Computed values

1. rhombohedral InAlO$_{3}$ (R3m), (0001) in-plane biaxial strain of -2.4%: DFT-PBE (remark: doubtful) m$_{h}$* (harmonic average over directions) 1.428 m_e
2. zinc-blende BeS (F-43m): DFT (LDA) m$_{h}$* (harmonic average over directions) 0.446 m_e
3. cubic CsAu (Pm$\bar{3}$m), (110) in-plane biaxial strain of +1.2%: WC m$_{h}$* (harmonic average over directions) 0.119 m_e
4. vacancy-ordered double perovskite Cs$_{2}$TeCl$_{6}$: DFT-PBEsol m$_{h}$* (harmonic average over directions) 2.071 m_e
5. rhombohedral ordered Sc$_{0.25}$Ga$_{0.25}$Al$_{0.5}$N (R3m): DFT-PBEsol m$_{h}$* (harmonic average over directions) 0.680 m_e, isotropic shear modulus μ (Hill approximation) 158.0 GPa, Young's modulus (Voigt–Reuss–Hill average) 388.4 GPa, elastic stiffness coefficient c$_{11}$ 494.7 GPa, elastic stiffness coefficient c$_{12}$ 131.3 GPa
6. β-SiC, sheared by +5.4% between the [001] and [110] axes: DFT-PBE m$_{h}$* (harmonic average over directions) 0.525 m_e; vs experiment: unstrained SiC (3C, F-43m): hole mass = 0.45 m_e
7. cubic Au$_{2}$S (Pn$\bar{3}$m), pressure: 4 GPa: DFT-r2SCAN m$_{h}$* (harmonic average over directions) 0.422 m_e
8. rhombohedral perovskite LaGaO$_{3}$: DFT-PBEsol (remark: doubtful) m$_{h}$* (harmonic average over directions) 1.278 m_e